crystal & space group & case & method & result \\
\hline
MgZnPb$_2$Br$_8$ & C2/m & uniaxial strain ∥ [010]: -4.5% & r²SCAN+D3(BJ) & maximum first-shell Mg–neighbour separation r$_{max}$ 2.716 angstrom; average Poisson strain 0.982 % \\
Hf$_4$CN$_3$ & Pmmm & - & DFT-PBEsol & density of states N(E) averaged over approximately E$_F$ ± 0.2 eV 0.287 states/eV per atom; Hill-averaged shear modulus G$_H$ 180.8 GPa; Hill-averaged Young's modulus 444.8 GPa; ν$_{VRH}$ 0.230; v$_L$ (polycrystal) 6.132 km/s; shear sound speed (polycrystalline) 3.630 km/s \\
MgGePAs & I2$_1$2$_1$2$_1$ & constrained to the MgSnPAs lattice & DFT-HSE06 & calculated direct gap E$_g$,dir 1.309 eV \\
MgMoF$_6$ & R$\bar{3}$ & - & PBEsol+SOC & density of states N(E) averaged over approximately E$_F$ ± 0.2 eV 0.838 states/eV per atom; largest on-site spin moment 1.680 Bohr magnetons; maximum on-site orbital magnetic moment (absolute value) 0.267 Bohr magnetons \\